At the DFT-PBEsol level, VIr3 [Pm-3m] (+3% uniaxial strain along [001]) (remark: without LO-TO splitting) shows a maximum zone-center phonon frequency (no LO-TO splitting) of 185 cm⁻¹.
According to DFT-PBEsol, LaLuCu2O2Te2 [P4mm] has a cell volume per atom of 19 Å³/atom.
According to DFT (r2SCAN), tetragonal MnAl₂ intermetallic [P4/mmm] has an electronic DOS in a window of about ±0.4 eV centered on the Fermi energy of 0.481 states/eV per atom, a spin polarisation in the vicinity of the Fermi level of -32.91 % and a largest local spin magnetic moment μ_spin of 2.275 μ_B.
At the DFT-PBEsol level, monoclinic silver lead chloride (AgPbCl₃) [Pm] shows a lowest ω_opt(Γ) (< 0 if imaginary) of 28.90 cm⁻¹, an orientationally averaged electronic relative permittivity εr,∞ of 3.863 and an orientationally averaged refractive index in the long-wavelength limit of 1.966.